First-principles data

Q: What does HSE06 give for the (100) surface of Au6Ag2Zn3 (C2/m) (4.6 Å film)?
A: The work function is 4.6 eV.

Task: estimate the PBEsol+D3(BJ) result for a (10-10)-oriented surface of KBiTe2 (R-3m, #166) (6.5 Å thick film) (remark: doubtful: the k-mesh, or the interpolation on it, may be too coarse).
Answer: work function 3.5 eV

Q: What does N12 give for a (1 1 0)-oriented surface of TiRh8 (I4/mmm, #139) (11.4 Å thick film)?
A: The work function is 4.6 eV.

Q: What does r2SCAN+SOC give for the (0001) surface of CoPt2Al4 (R-3m) (13.5 Å film) (remark: doubtful)?
A: The work function is 4.3 eV.

Q: What does r2SCAN+rVV10 give for a 2D sheet of SnReS4 (Pmma, #51) (2 layers thick)?
A: The work function is 3.5 eV.

Q: What does EV93 give for a (100) film of CaRuSn (about 9 Å thick (on the ordered crystal's own axes))?
A: The work function is 3.1 eV.

Task: estimate the r2SCAN result for the (10-10) surface of MgLaCu (P-62m) (6.6 Å film).
Answer: work function 2.8 eV

Q: What does r2SCAN give for a (001) film of La2SnO (about 9 Å thick (on the ordered crystal's own axes), with Lu for the outermost La) (remark: doubtful)?
A: The work function is 3.9 eV.